Simulation summary

1. Ba2MgPt2Cu (P-4m2): DFT (PBEsol) density 8.66 g/cm³, energy above competing phases 76 meV/atom, states at Fermi level 0.37 per eV per atom
2. BiSb2O6 (C2/c): hybrid DFT (HSE06) calculated band gap 3.67 eV
3. CdBeTe$_{2}$ (Pca2$_{1}$), tellurium-site antimony (Sb$_\text{Te}$): the study of a defect (r2SCAN+rVV10, along one configuration coordinate) defect's Huang-Rhys factor 7.5, room-temperature width of the acceptor's emission band 0.26 eV
4. Nb2 O8 Rb1 Ta1 (P2/c, monoclinic): r2SCAN+rVV10 shear modulus 35 GPa, Young's modulus 91 GPa